crystal	system	functional	remark	energy of the oxygen vacancy filling reaction with half a molecule of N2 (defect charge 0 unfilled and -1 filled, Fermi level at the conduction band minimum, negative if favoured) [eV]	energy of the oxygen vacancy filling reaction with half a molecule of N2 (defect charge +2 unfilled and -1 filled, Fermi level at the conduction band minimum, negative if favoured) [eV]
nitrogen substituting for oxygen in amorphous InGaZnO4	O site coordinated by one Ga (1.85 Å), one Zn (2.05 Å) and two In (2.16, 2.55 Å) in the pristine host	HSE06 (relaxed in HSE06)	a learned potential made the glass; not checked against measurements, and a related check on crystals missed; one site in one model	-0.04	-0.08